Calculated properties

| Formula | Symmetry | Case | Method | Remark | Result |
|---|---|---|---|---|---|
| RbMgAs | P4/nmm | - | GGA-PBEsol | - | wavenumber of the lowest-lying optical phonon at the Brillouin zone centre (negative if imaginary) 70.60 cm^-1 |
| Mg3STe2 | P-3m1 | - | GGA-PBEsol | - | wavenumber of the lowest-lying optical phonon at the Brillouin zone centre (negative if imaginary) 67.33 cm^-1 |
| BiGeTe2 | R-3m | - | HSE06 hybrid DFT | - | enthalpy of formation 0.00 eV/atom |
| Cd2PtO4 | Pbam | - | r2SCAN meta-GGA | - | V/N 12.2 Å3/atom |
| Al2SiSe | I-42d | - | r2SCAN meta-GGA | - | one-third of the trace of the high-frequency dielectric tensor 8.938; isotropically averaged refractive index n(λ → ∞) 2.990 |
| Ga5BAs6 | Pmm2 | - | r2SCAN meta-GGA | - | calculated energy gap 0.90 eV |
| SrLaPd2Sb2 | P-3m1 | - | OFR2 | - | enthalpy of formation -1.09 eV/atom |
| Ga2Al2As3Sb | C2 | -2% biaxial strain in the (001) plane | mBEEF | - | V/N 23.7 Å3/atom |
| Sc2HfO2 | Immm | - | MACE-MPA-0 (machine-learned potential) | without LO-TO splitting | highest optical phonon frequency at Γ 401 cm^-1 |
| PbGe2Te3 | Cm | (001)-plane biaxial strain: +2% | GGA-PBEsol | - | wavenumber of the lowest-lying optical phonon at the Brillouin zone centre (negative if imaginary) 37.31 cm^-1 |
| SrZn3Si | I4mm | - | r2SCAN meta-GGA | doubtful | density of states within about 0.2 eV of the Fermi energy 0.285 states/eV per atom |
| CaZrP2O8 | P-3m1 | - | HSE06 hybrid DFT | without LO-TO splitting | highest optical phonon frequency at Γ 1238 cm^-1 |
| MgLa2Al | P4/mmm | - | r2SCAN meta-GGA | - | density of states within about 0.2 eV of the Fermi energy 0.824 states/eV per atom; Fermi-surface average of vF 2.602 10⁵ m/s; direction-averaged ωp 2.756 eV; ħω_p,ab 2.456 eV; c-axis Drude plasma frequency 3.274 eV; ρ × λ (directional average) 22.32 10⁻¹⁶ Ω m² |
| Ca2CdTe2S | Immm | - | GGA-PBEsol | - | wavenumber of the lowest-lying optical phonon at the Brillouin zone centre (negative if imaginary) -79.59 cm^-1; one-third of the trace of the high-frequency dielectric tensor 7.887; isotropically averaged refractive index n(λ → ∞) 2.808 |
| ordered In0.25Ga0.5Al0.25 | Pmmm | - | r2SCAN meta-GGA | - | enthalpy of formation 0.08 eV/atom |
| MgZrPdZn | F-43m | - | PET-OMat-S (machine-learned potential) | - | enthalpy of formation -0.50 eV/atom |
| CsRbK4Te2H2 | I4/mmm | ε = -4.5% along [110], all other strain components zero | AM05 | - | calculated smallest valence-to-conduction band gap at the same k-point 2.275 eV |
| W3Rh | Fm-3m | - | BEEF-vdW | without LO-TO splitting | highest optical phonon frequency at Γ 172 cm^-1 |
| Ti2MoAl | P4/mmm | - | r2SCAN meta-GGA | - | enthalpy of formation -0.37 eV/atom |
| TiIr2Cu | P4/mmm | - | PET-OMAD-S (machine-learned potential) | - | bulk modulus B0 239 GPa |
| Zr2TiCu | P4_2/mmc | - | GGA-PBEsol | - | c33 200.7 GPa; c44 27.74 GPa; Voigt-Reuss-Hill Poisson ratio ν_VRH 0.340; polycrystalline longitudinal elastic wave velocity vl 5.007 km s⁻¹; polycrystalline transverse sound velocity 2.466 km s⁻¹; elastic Debye temperature θD 314.9 K |
| Sr2C3 | Pnnm | - | GGA-PBEsol | - | static εr 11.4 |
| ZrTiSi2O8 | Immm | - | r2SCAN meta-GGA | - | volumetric mass density 4.601 g/cm^3; average nearest-neighbor distance 1.836 angstrom; cell parameter a 5.764 angstrom; lattice parameter b 6.276 angstrom; c-axis lattice parameter 6.449 angstrom; mean Si-site bond distance (CN = 6) 1.824 angstrom |
| LiRhF4 | Cmmm | - | HSE06 hybrid DFT | - | V/N 11.5 Å3/atom |